Simulation summary

[WC] CdMgSSe (space group No. 25): calculated bandgap = 1.50 eV
[vdW-DF-C09] Mn6IrPt (space group No. 187), +1.5% equibiaxial strain in (0001): calculated bandgap = 0.00 eV